V$_2$C in No. 164 | DFT-r2SCAN | highest phonon frequency ω$_{max}$ 734 cm^-1 | average phonon wavenumber 406 cm^-1 | Debye temperature from the mean phonon frequency 778 K | width of the widest forbidden frequency range between phonon bands 227 cm^-1 | vibrational zero-point energy 75.4 meV atom⁻¹ | c$_v$ at 298 K 0.475 J g⁻¹ K⁻¹; vs measured: VC0.5 (alloy, orthorhombic, Pbcn): Debye temperature = 490 K (calorimetric)
BiCaSr$_2$N in No. 123 | r2SCAN+rVV10 | c$_v$ at 298 K 0.266 J g⁻¹ K⁻¹